First-principles data

formula	case	theory	remark	result
a-InGaZnO₄ model prepared by cooling at 3 K/ps	O atom (bonded to 1 In, 2 Ga and 1 Zn; 2.81 Å from the defect) at an O vacancy (charge 0; the missing O was bonded to 1 In, 1 Ga and 2 Zn; nearest metals In at 1.5 Å, Ga at 1.8 Å, Zn at 2.2 Å, Zn at 2.7 Å and Ga at 3.5 Å)	LAK on r²SCAN geometries	such values missed their lab check; a learned potential made the glass; includes a lasting rearrangement of the glass	oxygen-17 quadrupolar coupling C_Q -2.87 MHz
the gas-phase dissociative electron attachment e⁻ + YF2 → YF⁻ + F	-	r²SCAN-D4//ωB97X-D3(BJ)	not checked against measurements	reaction threshold energy from thermochemistry at 0 K 6.02 eV
gas-phase reaction Al(hfac)(CH3)2 → Al(CF2C(O)CHC(CF3)O)(CH3) + CH3F	hfac: hexafluoroacetylacetonate	PBE0-D3(BJ)	not checked against measurements	298 K enthalpy of reaction 142.9 kJ/mol; ΔS at 298 K and 1 bar 160 J/(mol K)
gas-phase dissociative ionization e⁻ + Mo(CO)4(CNMe) → Mo(CO)3(CNMe) + CO⁺ + 2 e⁻	CNMe: methyl isocyanide	r²SCAN-D4//ωB97X-D3(BJ)	not checked against measurements	reaction threshold energy from thermochemistry at 0 K 15.56 eV
the reaction AlClF2* → AlClF* + F* on Al/Co-terminated CoAl(110)	-	harmonic transition-state theory on optB88-vdW//rev-vdW-DF2	the same calculation in rev-vdW-DF2 missed its lab check on barriers	log10 kf(200 °C) in s⁻¹ 5.3; log10 kf(300 °C) in s⁻¹ 6.6; log10 kf(400 °C) in s⁻¹ 7.5; log10(k_rev/s⁻¹) at 300 °C, per site at unit coverages 11.4; log10 of the reactive sticking coefficient at 300 °C 0.0
monoclinic hafnium(IV) oxide	silver interstitial defect, N↑ − N↓ equivalent to 1 μB at q = 0 and 0 μB at q = -1	DD-r²SCAN	one charge is never the lowest (negative U); such values missed their lab check	relaxation energy in charge state 0, from the equilibrium geometry of charge state -1 1.50 eV; relaxation energy in charge state -1, from the equilibrium geometry of charge state 0 1.09 eV
alpha-aluminum(III) oxide	iridium replacing aluminum, N↑ − N↓ equivalent to 1 μB at q = -3 and 0 μB at q = -4	DD-r²SCAN	one charge is never the lowest (negative U); an unsure charge correction; such values missed their lab check	relaxation energy in charge state -3, from the equilibrium geometry of charge state -4 2.08 eV; relaxation energy in charge state -4, from the equilibrium geometry of charge state -3 1.92 eV
rearranged form of amorphous SiO2 with F	one impact of a neutral 35 eV Ar atom, incident along the normal, on a line that passes 0.56 Å from F 1.4 Å below the top and 0.92 Å from Si 2.3 Å below the top, slab at 0 K	r2SCAN	not checked against measurements; one trajectory, not a mean; a learned potential made the glass	reaction energy for initial slab + free projectile → relaxed slab + outgoing species at rest 10.51 eV